Simulation summary

Crystal	Symmetry	System	Functional	Remark	Result
W2Se3S	-	sheet, +1.2% biaxial strain in its plane	DFT-r2SCAN	-	E(ε) − E(0) 4.295 meV/atom; mean in-plane stress (σ_xx + σ_yy)/2 (negative in compression) 1.878 N/m
hexagonal alpha-aluminium sulfide	-	-1% (0001) biaxial strain	PET-MAD-S 1.6 (machine-learned potential)	-	E(ε) − E(0) 1.052 meV/atom; avg. in-plane stress (+ = tension) -0.808 GPa
stannite-type CZTSe	-	-1.6% (001) biaxial strain	DFT-PBEsol	-	E(ε) − E(0) 2.784 meV/atom; avg. in-plane stress (+ = tension) -1.191 GPa
antiperovskite Sr₃SnO	Pm3̄m, cubic	-3% axial strain along [110] at fixed cross-section	PET-MAD-S 1.6 (machine-learned potential)	-	E(ε) − E(0) 8.140 meV/atom; σ_uniaxial (tensile > 0) -3.260 GPa
O6 Sr2 Ti1 Zr1	Fm3̄m, cubic	+3% axial strain along [111] at fixed cross-section	PET-OMat-S (machine-learned potential)	-	E(ε) − E(0) 9.454 meV/atom; σ_uniaxial (tensile > 0) 7.322 GPa
Ga2 Nb1 Ti1	Pmmm, orthorhombic	biaxially strained by -2.25% in the (001) plane, cell otherwise fixed	SevenNet-l3i5 (machine-learned potential)	-	E(ε) − E(0) 15.32 meV/atom; avg. in-plane stress (+ = tension) -7.181 GPa
anti-CdCl2-type caesium oxide	R3̄m, rhombohedral	-1% (0001) biaxial strain	AM05	-	E(ε) − E(0) 0.701 meV/atom; avg. in-plane stress (+ = tension) -0.325 GPa
Pb1 Sn1	R3̄m, rhombohedral	+3% (101̄0) biaxial strain	DFT (LDA)	doubtful	E(ε) − E(0) -1.307 meV/atom
Ti6CN5	P2/m	+1.6% biaxial strain in the (001) plane	CHGNet 0.3.0 (machine-learned potential)	-	E(ε) − E(0) 4.495 meV/atom; avg. in-plane stress (+ = tension) 4.703 GPa
Mo1 Nb1 Si8 W2	P2/m, monoclinic	+1.5% (010) biaxial strain	DFT (LDA)	doubtful	E(ε) − E(0) 7.877 meV/atom
cubic Laves phase ThRu₂	-	-1% (001) biaxial strain	DFT-PBEsol	-	E(ε) − E(0) 0.270 meV/atom; avg. in-plane stress (+ = tension) -0.407 GPa
Ga3 In1 Te4	P3m1, trigonal	+1% axial strain in the [11̄00] direction	PBE+D3(BJ)	-	E(ε) − E(0) 0.523 meV/atom; σ_uniaxial (tensile > 0) 0.582 GPa
BST50	Cm, monoclinic	sheared by +3% between the [100] and [010] axes	PET-OMat-S (machine-learned potential)	-	E(ε) − E(0) 0.336 meV/atom; τ 0.313 GPa
N3 Nb2 Ta4	Cm, monoclinic	+2% (001) biaxial strain	PET-OMat-S (machine-learned potential)	-	E(ε) − E(0) 11.86 meV/atom; avg. in-plane stress (+ = tension) 6.948 GPa
Bi1 Ge1 Mg10	C2, monoclinic	+2.4% (001) biaxial strain	DFT-PBE	doubtful	E(ε) − E(0) 4.092 meV/atom
HfO2	P42/nmc	-1% biaxial strain in the (110) plane	DFT-PBE	-	E(ε) − E(0) 3.159 meV/atom; avg. in-plane stress (+ = tension) -4.244 GPa
InAlO3	C2/m	+3% uniaxial strain along [001]	MACE-MPA-0+D3(BJ) (machine-learned potential)	-	E(ε) − E(0) 6.805 meV/atom; σ_uniaxial (tensile > 0) 6.101 GPa
nickel	-	+0.75% (111) biaxial strain	MACE-MPA-0 (machine-learned potential)	-	E(ε) − E(0) 1.650 meV/atom; avg. in-plane stress (+ = tension) 3.168 GPa
Ag1 Cl2 Cu1	P3m1, trigonal	biaxially strained by +3.6% in the (0001) plane, cell otherwise fixed	DFT-PBE	-	E(ε) − E(0) 10.55 meV/atom; avg. in-plane stress (+ = tension) 2.109 GPa
B1 Ga1 P2	P3m1, trigonal	+2% (0001) biaxial strain	SevenNet-0 (machine-learned potential)	-	E(ε) − E(0) 6.850 meV/atom; avg. in-plane stress (+ = tension) 3.477 GPa
hafnium orthosilicate	Cmmm, orthorhombic	-3% (001) biaxial strain	DFT-PBE	-	E(ε) − E(0) 28.30 meV/atom; avg. in-plane stress (+ = tension) -14.85 GPa
cinnabar-type mercuric selenide	-	biaxially strained by +2.25% in the (0001) plane, cell otherwise fixed	PET-MAD-S 1.6+D3(BJ) (machine-learned potential)	-	E(ε) − E(0) 3.675 meV/atom; avg. in-plane stress (+ = tension) 0.895 GPa
CuPt-ordered InGaSb₂	-	+2% axial strain along [112̄0] at fixed cross-section	DFT-PBEsol	-	E(ε) − E(0) 2.989 meV/atom; σ_uniaxial (tensile > 0) 1.493 GPa
Ge1 Si1 Ti2	Pmmm, orthorhombic	+1.5% (001) biaxial strain	DFT-PBE	doubtful	E(ε) − E(0) 4.358 meV/atom
indium(III) phosphide	-	biaxially strained by +2% in the (001) plane, cell otherwise fixed	Vashishta (force field)	-	E(ε) − E(0) 9.460 meV/atom; avg. in-plane stress (+ = tension) 2.851 GPa
Li2 Pb1 Sn1	Fm3̄m, cubic	sheared by +4.5% between the [110] and [001] axes	DFT-PBE	-	E(ε) − E(0) 2.930 meV/atom; τ 1.085 GPa
Co1 Ni3 Si8	Pm3̄m, cubic	biaxially strained by -1.5% in the (111) plane, cell otherwise fixed	PET-OMat-S (machine-learned potential)	-	E(ε) − E(0) 6.128 meV/atom; avg. in-plane stress (+ = tension) -5.226 GPa
Au2 Br5 Cl1 Cs2	Fmm2, orthorhombic	biaxially strained by +3% in the (001) plane, cell otherwise fixed	DFT-PBE	-	E(ε) − E(0) 3.837 meV/atom; avg. in-plane stress (+ = tension) 0.557 GPa
Ag1 Al1 Cu1	P3m1, trigonal	+2.4% axial strain in the [0001] direction	EAM (force field)	-	E(ε) − E(0) 3.821 meV/atom; σ_uniaxial (tensile > 0) 3.286 GPa
InAlP2	P-4m2	-0.5% uniaxial strain along [001]	PBEsol+D3(BJ)	-	E(ε) − E(0) 0.116 meV/atom; σ_uniaxial (tensile > 0) -0.320 GPa
Ag2 Ni3 Sn2	C2/m, monoclinic	-2.4% (001) biaxial strain	MACE-MPA-0 (machine-learned potential)	-	E(ε) − E(0) 4.346 meV/atom; avg. in-plane stress (+ = tension) -1.504 GPa
orthorhombic dinickel germanide	-	+0.5% (100) biaxial strain	PET-MAD-S 1.6 (machine-learned potential)	-	E(ε) − E(0) 0.409 meV/atom; avg. in-plane stress (+ = tension) 1.171 GPa